Computed values

Compound & Symmetry & Method & Remark & E$_{mix}$ (ref. Te$_2$As$_2$Se and Te$_2$P$_2$Se, both R$\bar{3}$m) [meV per atom] \\
\hline
monoclinic Te$_2$AsPSe & C2/m & rVV10 & doubtful: the cell and its end members may not have kept one structure & 5.954 \\